DFT results

Al8PAs3Sb4 (space group C2), +0.75% uniaxial strain along [010] | r2SCAN meta-GGA | length of lattice vector a 8.334 angstrom | cell length b 11.83 angstrom | lattice parameter c 8.339 angstrom | mass per unit volume 3.871 g/cm3 | ⟨dNN⟩ 2.497 angstrom | shortest Sb–X distance (X in the first shell) 2.651 angstrom
Ta₈Ru (space group I4/mmm), +1.5% (100) biaxial strain | r2SCAN meta-GGA | cell volume per atom 17.7 Å3/atom
VWO5 (space group Cm) | DFT (PBEsol) | formation energy per atom -2.26 eV per atom
neodymium cuprate (space group I4/mmm) | r2SCAN-L | theoretical VBM–CBM gap 0.00 eV
PbSrPBr (space group R3m), +0.5% uniaxial strain parallel to [11̄00] | rev-vdW-DF2 | hole conductivity effective mass (directional harmonic mean) 0.740 m₀ | total energy per atom referenced to zero strain 0.097 meV per atom | longitudinal stress in uniaxial tension (+) or compression (−) 0.233 GPa
CrRh4 (space group I4/m), -2% biaxial strain in the (001) plane | r2SCAN meta-GGA | length of lattice vector a 5.875 angstrom | lattice parameter c 3.883 angstrom | mass per unit volume 11.49 g/cm3 | ⟨dNN⟩ 2.609 angstrom | shortest Cr–X distance (X in the first shell) 2.609 angstrom | distance from Cr to its farthest first-shell neighbor 2.694 angstrom
ZnSb₂SeSCl₂ (space group Cm) | HSE06 hybrid DFT | effective mass of electrons 0.30 m₀
Zr5FeZn4 (space group P4/mmm) | DFT (PBEsol) | bulk modulus B0 123 GPa